Calculated properties

Calculations on the Sc-Zr-Cd compound ScZrCd₆ (P-6m2) with r²SCAN yield a partial DOS of Sc 3d states at E_F per eV and Sc atom of 1.06, a partial DOS of Zr 4d states at E_F per eV and Zr atom of 1.06 and a partial DOS of Cd 4d states at E_F per eV and Cd atom of 0.010.

Calculations on the Ca-Mg-Rh compound Ca₃Mg₇Rh₄ (C2/m) with r²SCAN yield a shear modulus μ of 25.5 GPa, a Young's modulus of 67.1 GPa, a Poisson ratio (ν) of 0.31, a calculated density of 3.99 g/cm³, a bulk modulus of elasticity of 59.7 GPa and a universal anisotropy index (5G_V/G_R + K_V/K_R − 6) of 0.69.

Calculations on La₄NS₃Cl₃ (P6₃mc) with r2SCAN shifted to the HSE06 gap yield a real part of the refractive index at 589 nm with the electric field perpendicular to c of 2.34 and a c-axis refractive index at 589 nm of 2.38.

Calculations on the Pd-Sn-Bi compound Pd₈SnBi₂ (C2/m) with r²SCAN yield a real part ε_1 of the complex permittivity for 633 nm light of -7.3 and an absorptive part ε_2 of the complex permittivity for 633 nm light of 20.

With r2SCAN+rVV10, we obtain for C₈H₂₀NiO₈ (P-1) an average Bader charge of Ni of 1.36 e, an average Bader charge of H of 0.26 e, an average Bader charge of C of 0.43 e and an average Bader charge of O of -1.25 e.

Calculations on the Sc-Rh-Pd-Ga compound Sc₄RhPdGa₂ (R-3m) with r²SCAN yield a stiffness coefficient c11 of 171 GPa, a stiffness coefficient c12 of 82.2 GPa, a stiffness coefficient c13 of 72.7 GPa, a stiffness coefficient c33 of 183 GPa, a stiffness coefficient c44 of 33.5 GPa and a stiffness coefficient c14 of -13.0 GPa.

Calculations on anti-Th3P4-type Nd₄Bi₃ with r2SCAN+rVV10 yield a formation energy from the elements of -1.05 eV/atom.

With r2SCAN+rVV10, we obtain for thallium strontium uranium selenide (Tl₃Sr₂USe₆) (C2/m) an average Bader charge of Tl of 0.56 e, an average Bader charge of Sr of 1.50 e, an average Bader charge of U of 1.99 e and an average Bader charge of Se of -1.11 e.

Calculations on the Sc-Ru-In-Sn compound Sc₃RuIn₃Sn₂ (P-62m) with r²SCAN yield a plasma frequency of 2.05 eV, an rms electron group velocity at E_F of 3.99 ×10⁵ m/s, a figure of merit ρ_0λ of 49.4 ×10⁻¹⁶ Ω m², a smallest principal plasma frequency of 1.98 eV, a maximum plasma energy ħω_p of 2.08 eV and an electrical resistivity times electron mean free path (ρ·λ) for transport along the best axis of 49.1 ×10⁻¹⁶ Ω m².

With r²SCAN, we obtain for the Y-Au-In-Al compound Y₂Au₃InAl₄ (P-4m2) an electron occupation of the 4d subshell per yttrium atom of 2.1, a mean energy of the filled yttrium 4d states measured from the Fermi level of -2.21 eV, an electron occupation of the 5d subshell per gold atom of 9.5, a mean energy of the filled gold 5d states measured from the Fermi level of -5.71 eV, an electron occupation of the 5s subshell per indium atom of 1.0 and a mean energy of the filled indium 5s states measured from the Fermi level of -6.77 eV.

Calculations on Cu₂PS₅ (P1) with r2SCAN+rVV10 yield a stiffness coefficient c44 of 17.7 GPa, a stiffness coefficient c55 of 20.2 GPa, a stiffness coefficient c66 of 20.5 GPa, a stiffness coefficient c14 of 1.2 GPa, a stiffness coefficient c15 of -7.6 GPa and a stiffness coefficient c16 of -0.9 GPa.

Calculations on thiospinel CoRh2S4 (Fd-3m) with r²SCAN yield a net spin moment of 0.00 μB/atom.

With r²SCAN, we obtain for Sc₄SbP₂ (Cmcm) an average volume of scandium atoms by Bader partitioning of 13.1 Å3, an average volume of antimony atoms by Bader partitioning of 39.9 Å3 and an average volume of phosphorus atoms by Bader partitioning of 28.9 Å3.

With r2SCAN+U shifted to the HSE06 gap, we obtain for sodium nickel rhodium oxide (Na₄NiRhO₆) (C2) a lowest photon energy with direct absorption coefficient α_dir ≥ 10 μm⁻¹ of 1.60 eV and an ideal solar cell efficiency η (thickness L = 0.5 μm, direct absorption) of 30.7 %.

With r2SCAN+rVV10, we obtain for barium strontium indium antimonide (Ba₂SrIn₂Sb₄) (C2/m) a formation energy from the elements of -0.92 eV/atom.

Calculations on the Sc-Pd-Ga compound Sc₂Pd₆Ga (R-3m) with r²SCAN yield a nearest-neighbour Pd–Ga distance of 2.39 Å and a nearest-neighbour Sc–Pd distance of 2.87 Å.

With HSE, we obtain for copper zinc bromide (CuZnBr₃) (C2/m) a calculated band-gap energy of 2.94 eV.

Calculations on Ca₂SeI₂ (R-3m) with r2SCAN+rVV10 yield a V/N of 33.8 Å³/atom.

With r²SCAN, we obtain for the Ca-Au-Al compound Ca₃Au₈Al₃ (C2/m) a stiffness coefficient c11 of 119 GPa, a stiffness coefficient c12 of 67.4 GPa, a stiffness coefficient c13 of 56.7 GPa, a stiffness coefficient c22 of 155 GPa, a stiffness coefficient c23 of 73.0 GPa and a stiffness coefficient c33 of 87.3 GPa.

Calculations on the Au-In-Al compound Au₈In₂Al (Immm) with r²SCAN yield an avg. Im ε_inter for λ from 800 to 2500 nm of 34.

Calculations on ScCrO4 (C2221) with r2SCAN+U yield a nearest-neighbour Cr–O distance of 1.65 Å and a nearest-neighbour Sc–O distance of 2.10 Å.

With r²SCAN, we obtain for cesium sodium zinc fluoride (Cs₃NaZn₂F₈) (P-3m1) an average volume of cesium atoms by Bader partitioning of 34.3 Å3, an average volume of sodium atoms by Bader partitioning of 8.2 Å3, an average volume of zinc atoms by Bader partitioning of 11.3 Å3 and an average volume of fluorine atoms by Bader partitioning of 17.1 Å3.

With r²SCAN, we obtain for titanium indium carbide (Ti₉In₃C₂) (P-3m1) an electron occupation of the 2p subshell per carbon atom of 3.4 and a mean energy of the filled carbon 2p states measured from the Fermi level of -3.72 eV.

Calculations on YSc2Sn (Cmcm) with r²SCAN yield a DOS at E_F with SOC of 0.64 per eV per atom.

With r²SCAN, we obtain for Ba2Au4InSi3 (P-4m2) an electron occupation of the 5p subshell per indium atom of 2.3, a mean energy of the filled indium 5p states measured from the Fermi level of -3.31 eV, an electron occupation of the 3p subshell per silicon atom of 3.2 and a mean energy of the filled silicon 3p states measured from the Fermi level of -3.03 eV.

With r²SCAN, we obtain for barium strontium zinc germanide (BaSrZnGe) (F-43m) an interband part of Im ε(ω) at a photon energy of 0.5 eV of 105, an interband part of Im ε(ω) at a photon energy of 0.75 eV of 54, an interband part of Im ε(ω) at a photon energy of 1 eV of 26, an interband part of Im ε(ω) at a photon energy of 1.25 eV of 39, an interband part of Im ε(ω) at a photon energy of 1.5 eV of 19 and an interband part of Im ε(ω) at a photon energy of 2 eV of 17.

With r2SCAN+rVV10, we obtain for C₉H₆Br₂Cl₂N₄O₂ (P-1) a conduction-band effective mass 29° off the bc-plane normal of 3.4 m₀, a m_e* at 8° from [10−1] of 4.7 m₀ and an effective electron mass at 14° to the b* axis of 7.1 m₀.

Calculations on Ba3Si6O12N2 (P-3) with r²SCAN yield a ratio of bulk to shear moduli (K/G) of 1.64, a longitudinal wave speed c_L of 5.81 km s⁻¹, a transverse sound velocity of 3.37 km s⁻¹, a Debye velocity of 3.74 km s⁻¹, a Debye temperature T_D of 464 K and a lower limit of lattice thermal conductivity of 1.2 W/mK.

Calculations on YSc2Pt3 (P4/mmm) with r²SCAN yield a bare intraband plasma frequency ħω_p of 6.42 eV, a minimum principal-axis bare plasma energy ħω_p,min of 5.72 eV, a lowest bulk plasmon energy of 11.68 eV, a −ε_1/ε_2 at 633 nm of 0.62, a solar absorptance at zero transmittance of 37 % and a visible transmittance T_vis at a film thickness of 10 nm of 44 %.

Calculations on the La-Rh compound La₂Rh₇ (R-3m) with r²SCAN yield an interband part of Im ε(ω) at a photon energy of 3 eV of 16 and an interband part of Im ε(ω) at a photon energy of 5 eV of 8.4.

Calculations on lanthanum palladium copper antimonide (La₂Pd₄CuSb₃) (P-4m2) with r²SCAN yield a DOS at the Fermi level of 0.34 per eV per atom.

With r²SCAN, we obtain for scandium ruthenium silicide (ScRu₂Si) (Cmcm) a plasma frequency of 4.22 eV, an rms electron group velocity at E_F of 4.74 ×10⁵ m/s, a figure of merit ρ_0λ of 13.8 ×10⁻¹⁶ Ω m², a smallest principal plasma frequency of 2.34 eV, a maximum plasma energy ħω_p of 6.38 eV and an electrical resistivity times electron mean free path (ρ·λ) for transport along the best axis of 6.62 ×10⁻¹⁶ Ω m².